{"compound": "N on O's site in amorphous InGaZnO4", "system": "at an O site originally bonded to In at 2.05 Å, In at 2.06 Å, In at 2.12 Å", "method": "DD-PBE0", "remark": "a learned potential made the glass; not checked against measurements, and a related check on crystals missed; a single hole may be bound too weakly; one site in one model; includes a lasting rearrangement of the glass", "transition level ε(+1/0) measured down from the CBM [eV]": 1.60, "transition level ε(+1/0) measured from the VBM [eV]": 1.75}
{"compound": "N on O's site in amorphous In2O3", "system": "at an O site originally bonded to In at 2.07 Å, In at 2.08 Å, In at 2.14 Å", "method": "r2SCAN", "remark": "a learned potential made the glass; not checked against measurements, and a related check on crystals missed; the RPA puts such levels lower in energy; one site in one model", "transition level ε(+1/-1) measured down from the CBM [eV]": -0.02}